According to GAM, RuCd2 (I4/mcm) (on the lattice of RuSn2) has an average DOS within approximately ±0.4 eV of the Fermi level of 0.869 states/eV per atom.